When intermetallic Ni4PdAlGa2 [P4/mmm] is calculated with HSE06 hybrid DFT, the computed bandgap energy is 0.0 eV.